{"formula": "Ti3AlC(001)/m-HfO2(001)/Ti3AlC(001) MIM structure", "case": "Al atom (bonded to 1 O at 1.87 Å and 7 Ti at 2.74 to 3.10 Å; 3.2 Å from the defect's centre; in the electrode's outer plane) at La on Ti's site (0.5 Å outside the electrode's outer plane) in a stack", "xc": "PBEsol ΔSCF on r2SCAN geometries", "remark": "atoms' shifts narrowly missed their lab check; one small model of the interface; atoms move off their sites; the stack's own moments are left out; the frozen core made Al's shifts 12% off in test molecules", "EB(Al 2p) − mean EB(Al 2p, defect-free electrode interior) [eV]": 0.34, "aluminum 2p chemical shift excluding final-state screening, referred to the average photoemission line inside the electrode when the defect is not present [eV]": 0.33, "screening contribution to the Al 2p binding-energy shift, referenced to the average inside the electrode of the defect-free stack [eV]": 0.01}